Computed values

At the DFT-PBEsol level, the (010) GaAlSe3 surface (space group #9) (13.7 Å slab) shows an electron affinity of 4.62 eV.